At the r2SCAN+rVV10 level, Mg$_3$TeSe$_2$ (Cc) shows an average frequency weighted by the Mg partial VDOS of 242 cm-1, an average frequency weighted by the Te partial VDOS of 97 cm-1 and an average frequency weighted by the Se partial VDOS of 133 cm-1. At the DFT (r2SCAN) level, CrSiAsO (Pmc2$_1$) shows an average frequency weighted by the Cr partial VDOS of 219 cm-1, an average frequency weighted by the Si partial VDOS of 344 cm-1, an average frequency weighted by the As partial VDOS of 172 cm-1 and an average frequency weighted by the O partial VDOS of 467 cm-1. At the r2SCAN+rVV10 level, Sr5SnTe6 (C2/m) shows an average frequency weighted by the Sr partial VDOS of 107 cm-1, an average frequency weighted by the Sn partial VDOS of 69 cm-1 and an average frequency weighted by the Te partial VDOS of 88 cm-1. At the DFT (r2SCAN) level, Ca$_3$BiO$_6$ (R$\bar{3}$) shows an average frequency weighted by the Ca partial VDOS of 206 cm-1, an average frequency weighted by the Bi partial VDOS of 120 cm-1 and an average frequency weighted by the O partial VDOS of 349 cm-1. At the DFT (r2SCAN) level, CaMgGe (Pnma) shows a DOS-weighted average phonon frequency ω$_{av}$ of 173 cm-1, a Debye temperature θ$_D$ from the average phonon frequency of 331 K, a widest phononic band gap of 0 cm-1, a ZPVE of 32.1 meV atom⁻¹ and a specific heat c$_v$ at 298 K of 0.513 kJ/(kg K). At the DFT (r2SCAN) level, AgCu2PdF8 (C2/m) shows a DOS-weighted average phonon frequency ω$_{av}$ of 234 cm-1, a Debye temperature θ$_D$ from the average phonon frequency of 448 K, a widest phononic band gap of 0 cm-1, a ZPVE of 43.5 meV atom⁻¹ and a specific heat c$_v$ at 298 K of 0.534 kJ/(kg K). According to r2SCAN+rVV10, alpha-(UO$_2$)$_2$(C$_2$O$_4$)(OH)$_2$·2H$_2$O has an average frequency weighted by the U partial VDOS of 142 cm-1, an average frequency weighted by the H partial VDOS of 1635 cm-1, an average frequency weighted by the C partial VDOS of 977 cm-1 and an average frequency weighted by the O partial VDOS of 442 cm-1. At the DFT (r2SCAN) level, Bi2Si3O9 (P63/m) shows an average frequency weighted by the Bi partial VDOS of 110 cm-1, an average frequency weighted by the Si partial VDOS of 591 cm-1 and an average frequency weighted by the O partial VDOS of 487 cm-1.